HSE06 hybrid DFT predicts that CaLiSb in No. 216 has a calculated Eg of 1.25 eV.

HSE06 hybrid DFT predicts that AsSe2 in No. 5 has a calculated Eg of 1.20 eV.

HSE06 hybrid DFT predicts that GeO8P2Sr in No. 12 has a calculated Eg of 6.55 eV.

GW (G0W0 from r²SCAN) gives Al2SSe2 in No. 44 (start: r²SCAN) a calculated Eg of 3.89 eV.

r2SCAN meta-GGA gives AlSi31Y16 in No. 42 a calculated Eg of 0.00 eV.

r2SCAN meta-GGA predicts that Bi2MgTe4 in No. 166 has a calculated Eg of 1.21 eV.

HSE06 hybrid DFT gives CaCu2S2 in No. 164 a calculated Eg of 2.48 eV.

r2SCAN meta-GGA predicts that AcIr2 in No. 227 has a calculated Eg of 0.00 eV.

HSE06 hybrid DFT gives Cu2RbTaTe4 in No. 40 a calculated Eg of 1.78 eV.

HSE06+D3 predicts that CrS16W7 in No. 187 has a calculated Eg of 0.54 eV.

r2SCAN meta-GGA predicts that orthorhombic perovskite LuNdO3 (remark: 4f levels left out) has a calculated Eg of 5.04 eV.

HSE06 hybrid DFT gives HgC3NH10I3 in No. 14 a calculated Eg of 3.12 eV.

r²SCANh predicts that Cu18InO36Sc17 in No. 164 has a calculated Eg of 3.38 eV.

r2SCAN meta-GGA gives C24NV36 in No. 25 (no spin) a calculated Eg of 0.00 eV.

HSE06 hybrid DFT predicts that NaSbSe2 in No. 166 has a calculated Eg of 1.15 eV. In the lab, NaSbSe2 (Fm-3m) shows a band gap of 1.3 eV (298 K, approximate).

HSE06 hybrid DFT gives Bi3RuO7 in C2221 a calculated Eg of 1.07 eV.